PBE0@PBE run on LaYO3 (space group P-3m1), +3% biaxial strain in the (0001) plane, other dimensions held finished: calculated energy gap = 6.4 eV
HSE06@PBE run on Au6GaAlF12 (space group No. 166), under 20 GPa pressure finished: calculated energy gap = 1.4 eV
GGA-PBE run on LiRu2Tl (space group No. 139) finished: total magnetic moment per atom = 0.5 μ_B/atom
GGA-PBEsol run on BaFe2P2 (space group No. 139) finished: DOS near EF (about ±0.2 eV) = 0.512 states/eV per atom
PBE+U run on CaMnO2 (space group No. 12), (001) biaxial strain, ε = -2.4% finished: total magnetic moment per atom = 0.0 μ_B/atom
GGA-PBE run on MoTaN2 (space group No. 123) (remark: without LO-TO splitting) finished: maximum zone-center phonon frequency (no LO-TO splitting) = 481 cm⁻¹
WC run on MgCdZnS3 (space group No. 156) finished: volume per atom = 22 Å^3/atom
GGA-PBE run on Co3PdSi4 (space group No. 146), uniaxially strained by +1.5% along [0001] finished: average lateral strain = -0.465 %
GFN1-xTB (tight binding) run on ordered Sn0.0625Ge0.0625Si0.875 (space group No. 115) finished: VRH shear modulus G = 41.37 GPa, VRH Young's modulus = 106.2 GPa, stiffness matrix element C11 = 142.2 GPa, stiffness matrix element C12 = 41.71 GPa, stiffness matrix element C13 = 61.74 GPa, stiffness matrix element C33 = 123.0 GPa
PET-OMAD-S (machine-learned potential) run on YScAlN3 (space group No. 156) (remark: without LO-TO splitting) finished: maximum zone-center phonon frequency (no LO-TO splitting) = 675 cm⁻¹
SCAN run on Sr2ZrPbO6 (space group No. 225) finished: calculated energy gap = 3.1 eV
HSE run on SnMoS2Se2, sheet (remark: doubtful) finished: electron work function = 5.5 eV